- CoFe (P-6m2): DFT (PBE) (remark: doubtful) density of states within about 0.2 eV of the Fermi level 1.828 states/eV per atom, mean Fermi velocity 2.452 10⁵ m/s
- (010)-oriented ordered ZrSi0.5Ge0.5 surface (Pmn2_1), 14.0 Å slab: DFT (PBEsol) density of states within about 0.2 eV of the Fermi level 0.509 states/eV per atom
- NaCuAs (P6_3/mmc): DFT (PBE) volume 21.2 Å³/atom
- Cu, slab model of the (110) surface, ~11 Å thick, outermost Cu replaced by Ag: DFT (PBEsol) density of states within about 0.2 eV of the Fermi level 0.292 states/eV per atom
- baddeleyite-type NbNO (P21/c), (001) surface, 10.2 Å film: DFT (PBE) (remark: doubtful: it includes the strain energy of another functional's geometry) surface energy 1.23 J/m2
- hexagonal Y2O3 (P-3m1), neutral missing oxygen atom (4-fold site), in-plane strain: +1% biaxial, plane: (0001), cell size: 30 atoms, μ_O at the O-rich limit: SevenNet-0 (machine-learned potential) formation energy 7.17 eV
- (11-20)-oriented ordered In0.5Al0.5P0.5As0.5 surface (R3m), 6.1 Å slab: RPBE (remark: doubtful: it includes the strain energy of another functional's geometry) surface energy 0.50 J/m2
- (110)-oriented TiNbCu2 surface (P4mm), 4.4 Å slab: DFT (PBEsol) work function 4.30 eV